Formula, Symmetry, System, Functional, Theoretical band-gap energy [eV]
WTaSTe3, No. 156, pressurized to 6 GPa, r2SCAN+rVV10, 0.00